Simulation summary

formula  space group  system  theory  remark  result
Sc3Ir2Co  P-3m1  -  DFT (PBEsol)  -  transverse sound velocity v_t of the polycrystalline aggregate 2.598 km s⁻¹; Θ_D (elastic) 345.3 K
NaLi2CrO4  I-42m  (100)-oriented surface, 12.5 Å thick  HISS  doubtful: this k-mesh is coarse for a metal  E_vac − E_CBM 4.5 eV
In2Ga4PAs5  Cm  neutral vacant arsenic site (site 2 of 5), 36-atom supercell  r2SCAN meta-GGA  -  theoretical largest gap near E_F 0.453 eV; theoretical E_gap (HOMO-LUMO) 0.000 eV
Cd5Zn3S7Se  P3m1  substitutional chlorine impurity at the sulfur site (site 5 of 7), site fraction 1/21  r2SCAN meta-GGA  -  lattice constant a 4.063 Å; c-axis lattice parameter 26.81 Å; ⟨d_NN⟩ (dopant site, 4-fold coordination) 2.732 Å; volume change per atom 1.805 %
ZrRuRhGa  F-43m  -  DFT (PBEsol)  -  bulk modulus K 210 GPa
Hf2Ti4In3  C2/m  neutral oxygen interstitial defect, 27-atom supercell  r2SCAN meta-GGA  -  largest atomic shift in the host crystal 0.143 Å
HfTi2C  Cmmm  (100)-oriented surface, 9.2 Å thick  BLYP  -  DOS within ~0.2 eV of E_F 1.074 states/eV per atom
CuCN2  Cmcm  (100) surface, 5.9 Å film  DFT (PBEsol)  doubtful: the cells may differ in a second way, such as a distortion that only some of them made, so their differences needn't come from the stated change  surface energy 0.3 J m⁻²
Ti8C4O3  C2/m  -  mBEEF  -  DOS within ~0.4 eV of E_F 0.413 states/eV per atom
Zr2Ta2Se7S  P3m1  distant dopant pair  DFT-LDA  -  DOS within ~0.4 eV of E_F 0.384 states/eV per atom
CaRh2B2  Fddd  (010)-oriented surface, 9.2 Å thick  r2SCAN+SOC  -  WF 4.2 eV
Co2In3  P-3m1  -  HSE06 hybrid DFT  -  net magnetization 0.6 μB per atom
BaFeNiP2  Imm2  Eu substituting for Ba, 1 in 6  HSE06 hybrid DFT  doubtful: it includes the strain energy of another functional's geometry  ΔE_sub 0.2 eV
MgSc2GeO6  R3  Zr substituting for Sc (site 1 of 2), 1 in 14  optB86b-vdW  doubtful: it includes the strain energy of another functional's geometry  ΔE_sub 2.3 eV
NiIn5  I4/mcm  neutral In vacancy (10-fold site), 24-atom cell, In-rich  r2SCAN+rVV10  doubtful  formation energy 0.5 eV
Cd4ZnS3Se2  Cm  -  BEEF-vdW  doubtful: it includes the strain energy of another functional's geometry  formation enthalpy -0.7 eV/atom